DFT results

| compound | space group | functional | lowest photon energy hν with α ≥ 10 μm⁻¹ [eV] | reflectance (589 nm) [%] | real part of the complex refractive index at 589 nm | extinction coefficient k at 589 nm | real part of the complex refractive index at 193 nm | extinction coefficient k at 193 nm |
|---|---|---|---|---|---|---|---|---|
| tetragonal CuScS2 | P-4m2 | r2SCANh | 2.986 | 23.64 | 2.892 | 0.000 | 2.169 | 1.331 |